First-principles data

Task: estimate the PBEsol result for LT-TiPtGe (+1.6% biaxial strain in the (001) plane) (remark: doubtful).
Answer: electron band mass 0.51 m_0